Simulation summary

a 5-atom Mg cluster on β-Si3N4(10-10) with 4.5 NH2 and 4.5 NH per nm², lowest heaped or upright form | r²SCAN+rVV10 | minimum Mg–Mg distance within the cluster 2.84 angstrom | min. distance to a surface nitrogen atom 2.17 angstrom | Hirshfeld-partitioned net spin moment on the supported cluster 0.0 Bohr magnetons | E_adh, frozen free-cluster reference (positive = bound) 2.55 eV
2-atom Mg cluster on α-cristobalite SiO2(101) with 4.9 F per 100 Å², most stable flat-lying geometry | r²SCAN+rVV10 | minimum Mg–Mg distance within the cluster 3.47 angstrom | min. distance to a surface fluorine atom 3.74 angstrom | Σq_Bader over the cluster atoms 0.13 e | Hirshfeld-partitioned net spin moment on the supported cluster 0.0 Bohr magnetons | E_adh, frozen free-cluster reference (positive = bound) 0.24 eV
4-atom Mg cluster on the bare, p(2×2)-reconstructed Ge(100) surface with buckled dimers, most stable structure that is 3D or stands on the surface | r²SCAN+rVV10 (remark: may include a change of the surface itself; an atom lies within the surface) | minimum Mg–Mg distance within the cluster 2.88 angstrom | min. distance to a surface germanium atom 2.55 angstrom | Hirshfeld-partitioned net spin moment on the supported cluster 0.0 Bohr magnetons | E_adh, frozen free-cluster reference (positive = bound) 6.14 eV